ordered VS$_{1.5}$Se$_{0.5}$, 2D slab by r²SCAN (remark: doubtful) -> conduction band minimum below the vacuum level 5.46 eV
As2S3, sheet, +2% uniaxial strain in its plane, at right angles to a shortest lattice vector by PBEsol -> conduction band minimum below the vacuum level 3.91 eV
W3S4Se2, sheet by r²SCAN (remark: doubtful) -> conduction band minimum below the vacuum level 3.40 eV
GeBi$_{2}$Se$_{2}$Te$_{2}$, 2D slab by HSE06@PBE (remark: doubtful) -> conduction band minimum below the vacuum level 4.79 eV